Computed values

Calculations on a neutral nitrogen vacancy (V_N) (site 2 of 7) in monoclinic Al4Ga4N7P [Cm] (32-atom cell, from the pure elements) with r²SCAN yield an E_form of 4.37 eV.
Calculations on a neutral Se vacancy (site 1 of 6) in BaB2SiSe6 [P1] (30-atom cell) with HSE06 yield a calculated largest gap near E_F of 2.160 eV and a calculated HOMO-LUMO gap of 2.160 eV.
With BLYP, we obtain for the (110) surface plane of tetragonal Rh5Mg4Ge [P4/mmm] (6.5 Å film) a work function of 3.71 eV.
With r²SCAN+rVV10, we obtain for a neutral W interstitial in WMo2VSe8 [P3m1] (36-atom cell) a N(E) within ~0.4 eV of E_F of 0.081 states/eV per atom, a total spin moment m_s of the cell of 0.000 μB and a largest atomic spin magnetic moment of 0.000 μB.